Computed values

the reaction RhCl(CO)2* → Rh(CO)2* + Cl* on Si-terminated MnP-type RhSi(011) (axes b < a < c) precovered with 7.6 CH3 per nm², 1.58 nm² cell / optB88-vdW//rev-vdW-DF2 (remark: the same calculation in rev-vdW-DF2 missed its lab check on clean surfaces' barriers; the barrier may be too high, as the path starts above the reactants' lowest state; the layer rearranges into a higher form than its reference, and a lower one may exist; the search may have missed a lower arrangement of the layer) / transition-state energy referenced to the vapor-phase reactant -1.29 eV / transition-state destabilisation relative to the clean surface, both energies referenced to the gas (positive = less stable) 2.07 eV
AlN, substitutional antimony impurity at the nitrogen site (SbN), charge +1, spin 1/2, about C3v symmetry, nucleus: Sb with 4 Al at 2.39 to 2.55 Å, part of the defect and with the most spin / PBEsol on HSE06 geometries / ¹²¹Sb nuclear quadrupole coupling constant -777 MHz / spin density integrated over the atom's Voronoi cell 0.396 electrons